The band of the O-H stretch of weakly hydrogen-bonded OH bonded to Si (the lower in wavenumber of 2 such; 4 modes per cell) at the reacting site before the step O-H* + RuCpEt(CO)2 → O-Ru(C5H5)(CO)2* + C2H6 on α-cristobalite SiO2(101) with 4.9 single silanols per nm² (1.6 nm² cell) was studied in r²SCAN+rVV10, where its average length of the stretching bonds equals 0.968 Å, its Cartesian harmonic force constant k coupling the two atoms along their bond equals 47.1 eV/Å² and its HB length (H...O) equals 2.30 Å.